We ran DFT (PBEsol) on a slab model of the (001) surface of Ta₂HfSi₆ (film thickness ca. 13 Å, {0001} surface in the underlying hexagonal setting, V substitution at the outermost Si positions) and found that its average nearest-neighbor distance ⟨dNN⟩ is 2.584 Å, its thickness excluding van der Waals radii is 11.30 Å and its dNN between a substituted site and the rest of the film is 2.575 Å.
We ran DFT (PBEsol) on the (10-10) ZrCdN₂ surface [R-3m] (film 3.8 angstroms in thickness) and found that its average nearest-neighbor distance ⟨dNN⟩ is 2.136 Å, its slab thickness between the outermost nuclei is 3.210 Å and its shortest interatomic distance is 2.031 Å.
When the (0 0 1) VNb₂CN₂ surface [I4/mmm] (film 6.7 angstroms in thickness) is calculated with DFT (PBE), the average nearest-neighbor distance ⟨dNN⟩ is 2.092 Å, the slab thickness between the outermost nuclei is 4.456 Å and the shortest interatomic distance is 2.007 Å.
We ran DFT (PBEsol) on the (1 0 0) Ti₂BC surface [P2₁/m] (film 4.4 angstroms in thickness) and found that its average nearest-neighbor distance ⟨dNN⟩ is 2.005 Å, its slab thickness between the outermost nuclei is 3.017 Å and its shortest interatomic distance is 1.744 Å.